DFT results

Compound & Symmetry & Functional & E_f [eV/atom] \\
\hline
Rb2PbSnIBr5 & No. 47 & DFT-PBEsol & -1.3 \\
Nb2AsP & Imm2 & PET-MAD-S 1.6 (machine-learned potential) & -0.9 \\